Simulation summary

Within r2SCAN+rVV10, WCl5 adsorbed on a full inhibitor layer of bis(dimethylamino)dimethylsilane (bound by SiMe2(NMe2)2 + H* → SiC4H12N* + C2H7N; 1.8 per nm²), less one molecule per cell, on amorphous Al2O3 with 7.2 OH per nm² (1.11 nm² cell) (remark: not checked against measurements; includes a rearrangement of the surface; one patch of a glass that a learned potential made; the slab has a lower form) is found to have a molecular adsorption energy (negative if bound) of -1.95 eV.
Within HSE06-D3(BJ)//r2SCAN+rVV10, Mo(CO)6 adsorbed on a full inhibitor layer of benzenethiol (bound by PhSH + NH2* → C6H5S* + NH3; 3.4 per nm²), less one molecule per cell, on amorphous Si₃N₄ surface with 4.3 NH₂ nm⁻² and 4.3 NH nm⁻² (1.16 nm² of surface per supercell) (remark: not checked against measurements; one patch of a glass that a learned potential made; the slab has a lower form) is found to have a molecular adsorption energy (negative if bound) of -0.56 eV.
Tricarbonyl(trimethylenemethane)ruthenium adsorbed on a full inhibitor layer of pivalic acid (bound by tBuCOOH + OH* → C5H9O2* + H2O; 2.8 per nm²), less one molecule per cell, on amorphous SiO2 with 4.1 OH per nm² (1.45 nm² cell) was studied in optB88-vdW//r2SCAN+rVV10 (remark: not checked against measurements; one patch of a glass that a learned potential made; the slab has a lower form), where its molecular adsorption energy (negative if bound) equals -0.96 eV.
MoCl5 adsorbed on a full inhibitor layer of acetylacetone (enol) (bound by Hacac → C5H7O2* + H*; 2.6 per nm²) on bare C54-phase TiSi₂(001) (1.57 nm² of surface per supercell) was studied in rev-vdW-DF2//r2SCAN+rVV10 (remark: not checked against measurements; the adsorbed precursor is ionized, so this holds only at about one per cell; the slab has a lower form), where its molecular adsorption energy (negative if bound) equals -1.80 eV.
Within ωB97M-V//r2SCAN+rVV10, (1,3-cyclohexadiene)(p-cymene)ruthenium adsorbed on AlN(0001) with 3/4 ML NH₂ and 1/4 ML NH₃ on the top-layer Al atoms (1.00 nm² of surface per supercell) (remark: not checked against measurements; crowded by its periodic images; the polar slab has an unscreened field) is found to have a molecular adsorption energy (negative if bound) of -1.02 eV.
Bis(diethylamino)silane adsorbed on clean Mo(110) (1.12 nm² of surface per supercell) was studied in RPBE//r2SCAN+rVV10 (remark: not checked against measurements; crowded by its periodic images), where its molecular adsorption energy (negative if bound) equals -1.11 eV.
MoCl5 adsorbed on a full inhibitor layer of acetic acid (bound by AcOH → C2H3O2* + ½ H2; 5.6 per nm²), less one molecule per cell, on pristine TiN(100) (1.78 nm² of surface per supercell) was studied in r2SCAN+rVV10 (remark: not checked against measurements), where its molecular adsorption energy (negative if bound) equals -3.75 eV.
Within rev-vdW-DF2//r2SCAN+rVV10, (dimethylamino)trimethylsilane adsorbed on bare Co(0001) (0.84 nm² cell) (remark: this method missed its lab check on desorption) is found to have a molecular adsorption energy (negative if bound) of -0.84 eV.
Within r2SCAN+rVV10, diethyl disulfide adsorbed on clean Ru(0001) (1.01 nm² of surface per supercell) is found to have a molecular adsorption energy (negative if bound) of -0.86 eV.
Within r2SCAN+rVV10, bis(diethylamino)silane adsorbed on a full inhibitor layer of (dimethylamino)trimethylsilane (bound by SiMe3(NMe2) → SiC5H14N* + ½ H2; 2.0 per nm²) on clean W(110) (1.48 nm² of surface per supercell) (remark: not checked against measurements; it binds more strongly between the inhibitors) is found to have a molecular adsorption energy (negative if bound) of -0.64 eV.
Within rev-vdW-DF2//r2SCAN+rVV10, ethanol adsorbed on Si(100)-(2×1), with one H on each dimer atom (1.18 nm² cell) (remark: not checked against measurements) is found to have a molecular adsorption energy (negative if bound) of -0.30 eV.
Within rev-vdW-DF2//r2SCAN+rVV10, HfCl4 adsorbed on a full inhibitor layer of methanethiol (bound by MeSH → CH3S* + ½ H2; 6.1 per nm²) on bare Cu(111) (1.48 nm² cell) (remark: not checked against measurements; the inhibitors move aside, over an unknown barrier) is found to have a molecular adsorption energy (negative if bound) of -0.72 eV.
Within r2SCAN+rVV10, tricarbonyl(trimethylenemethane)ruthenium adsorbed on a full inhibitor layer of acetic acid (bound by AcOH + OH* → C2H3O2* + H2O; 4.5 per nm²), less one molecule per cell, on hydroxylated monoclinic ZrO2(-111), with 4.5 bridging OH per nm² (1.33 nm² cell) (remark: not checked against measurements) is found to have a molecular adsorption energy (negative if bound) of -0.91 eV.
MoO2Cl2 adsorbed on a full inhibitor layer of acetylacetone (enol) (bound by Hacac + OH* → C5H7O2* + H2O; 3.3 per nm²) on amorphous HfO₂ with 6.7 OH/nm² (1.19 nm² of surface per supercell) was studied in optB88-vdW//r2SCAN+rVV10 (remark: not checked against measurements; one patch of a glass that a learned potential made), where its molecular adsorption energy (negative if bound) equals -0.77 eV.
Within optB88-vdW//r2SCAN+rVV10, bis(ethylcyclopentadienyl)ruthenium adsorbed on a full inhibitor layer of 3-hexyne (bound by hexyne + H* → C6H11*; 2.7 per nm²) on amorphous TiO₂ with 4.1 OH/nm² (1.46 nm² of surface per supercell) (remark: not checked against measurements; one patch of a glass that a learned potential made) is found to have a molecular adsorption energy (negative if bound) of -0.91 eV.
Within r2SCAN+rVV10, HfCl4 adsorbed on a full inhibitor layer of acetic acid (bound by AcOH + OH* → C2H3O2* + H2O; 3.9 per nm²), less one molecule per cell, on amorphous Ta₂O₅ with 4.7 OH/nm² (1.27 nm² of surface per supercell) (remark: not checked against measurements; one patch of a glass that a learned potential made; the slab has a lower form) is found to have a molecular adsorption energy (negative if bound) of -2.04 eV.